## tetragonal MnGa3 [P42/mnm]
MACE-MPA-0 (machine-learned potential) results
enthalpy of formation: -0.20 eV per atom

## K3InBr4 [I4/mmm], (100) surface, 16.3 Å film
r²SCAN results
conduction band minimum below the vacuum level: 1.84 eV

## Sr2CuO2ClI [I4mm], (100) surface, 5.9 Å film
HSE06 results
work function φ: 4.47 eV

## tetragonal IrWO4 [I41md]
OFR2 results
calculated energy gap: 0.00 eV